At the r2SCAN+rVV10 on rev-vdW-DF2 geometries level, an ordered monolayer of the amine C4H11N (R-NH2 → RNH2*, R = butyl) on clean nickel (111) surface (areal density 3.85 nm⁻², 1-molecule supercell) (remark: not checked against measurements; uncertain by about 0.2 μB) shows a change in the ferromagnetic slab's spin moment on coating of -0.3 μB per molecule.